First-principles data

| compound | space group | case | method | remark | result |
|---|---|---|---|---|---|
| TiSi | P63/mmc | - | PBEsol | without LO-TO splitting | highest optical phonon frequency at Γ 436 1/cm |
| Au4PdIn | C2/m | - | r²SCAN | - | avg. NN distance at the Pd site (12 neighbors) 2.914 Å |
| InB₄P₅ | R3m | - | HSE06 | - | volume per atom 13.9 Å3/atom |
| PdSn₂ | Fm3̄m | [001] axis strained by +3%, remaining dimensions unchanged | r²SCAN | - | lowest optical-branch frequency at the BZ center (negative for an imaginary mode) 109.9 1/cm |
| W₆AlSi | Pm3̄ | - | LDA | - | formation energy per atom -0.10 eV/atom |
| AlZn₃ | R3̄m | - | PBEsol | - | DOS near EF (about ±0.2 eV) 0.287 states/eV per atom; Fermi velocity averaged over the Fermi surface 13.71 10⁵ m/s; Voigt–Reuss–Hill shear modulus 15.80 GPa; Young's modulus E in the Hill approximation 44.64 GPa; Poisson's ratio from the Hill-averaged bulk and shear moduli 0.413; isotropic aggregate VP 4.117 km/s |
| ordered Mg₀.₄Cd₀.₆O | I4/mmm | at the lattice parameters of Mg₂Zn₃O₅ | HSE06 | - | calculated electronic band gap 1.95 eV |
| Mg3ZnO4 | Pmmm | -2.4% biaxial strain in the (001) plane | HSE06 | - | calculated Eg^dir 5.652 eV |
| Cs₂RbZn₃H₉ | R3̄m | - | LDA | - | DOS near EF (about ±0.4 eV) 0.071 states/eV per atom |
| HfTi₅C₃ | P31m | - | TPSS | doubtful: it includes the strain energy of another functional's geometry | formation energy per atom -0.68 eV/atom |
| LiSrAs | P4/nmm | - | r²SCAN+SOC | doubtful | mh* (harmonic average over directions) 0.321 m0 |
| Y₂ZrP₃ | I4/mmm | (001) in-plane biaxial strain of +1%, no out-of-plane cell relaxation | PBEsol | - | lowest optical-branch frequency at the BZ center (negative for an imaginary mode) 103.2 1/cm |
| CoNi2Ga3 | P4/mmm | at 2 GPa | r²SCAN | - | volume per atom 11.7 Å3/atom |
| KNa2BiBr6 | R3 | +1.6% biaxial strain in the (0001) plane | HSE06+BSE | - | electron–hole binding energy of the lowest direct excitonic state 1.258 eV; E_opt (first bright exciton) 3.352 eV; RI at 589 nm (incl. excitons) 2.132 |
| In4BSb5 | Imm2 | - | PBEsol | without LO-TO splitting | highest optical phonon frequency at Γ 523 1/cm |
| KTlSeS | Ima2 | [010] axis strained by +2.25%, remaining dimensions unchanged | PBEsol | - | elastic strain energy 1.564 meV atom⁻¹; σ (uniaxial, tension positive) 0.792 GPa |